At the GFN1-xTB (tight binding) level, β-Sn (under uniaxial strain of -1.2% in the [100] direction) (remark: doubtful) shows an energy relative to the unstrained cell of -107.0 meV/atom and a uniaxial stress, positive in tension of 12.00 GPa. At the PET-MAD-S 1.6 (machine-learned potential) level, SrCaCd2 [Fm-3m] shows a longitudinal speed of sound in a polycrystal of 3.375 km/s, a transverse speed of sound in a polycrystal of 1.921 km/s and an elastic Debye temperature of 204.0 K.